First-principles data

Crystal  Space group  Method  Result
InRhNd  P-62m  DFT (r2SCAN)  average Bader volume of Nd 20.1 Å3; average Bader volume of Rh 24.8 Å3; average Bader volume of In 22.3 Å3
C7H10ClN3O3S  P-1  r2SCAN+rVV10  average Bader volume of C 9.7 Å3; average Bader volume of H 4.2 Å3; average Bader volume of O 17.0 Å3; average Bader volume of N 16.7 Å3; average Bader volume of S 5.1 Å3; average Bader volume of Cl 28.1 Å3
Ba2VS3F2  Pnma  DFT (r2SCAN)  average Bader volume of Ba 24.5 Å3; average Bader volume of V 10.8 Å3; average Bader volume of S 31.7 Å3; average Bader volume of F 14.7 Å3
Cu2BaAs2  P4/mmm  DFT (r2SCAN)  average Bader volume of Ba 25.8 Å3; average Bader volume of Cu 14.8 Å3; average Bader volume of As 24.7 Å3